{"compound": "monoclinic PtZrSe3Te", "space_group": "#6", "system": "-0.75% uniaxial strain parallel to [001]", "method": "HSE06", "remark": "doubtful", "theoretical VBM–CBM gap [eV]": 0.31}
{"compound": "monoclinic Ru4CoIr7", "space_group": "#5", "system": "-1.2% uniaxial strain parallel to [010]", "method": "HSE06", "theoretical VBM–CBM gap [eV]": 0.00}
{"compound": "tetragonal IrCu4Ag4", "space_group": "#139", "method": "HISS", "theoretical VBM–CBM gap [eV]": 0.00}
{"compound": "tetragonal PbS", "space_group": "#139", "method": "M06-SX", "theoretical VBM–CBM gap [eV]": 0.86, "measured": "PbS (Fm-3m): band gap 0.4 eV (bulk)"}